HSE06 run on Ga₃Al₂N₃As₂ [No. 8] finished: calculated Eg = 0.20 eV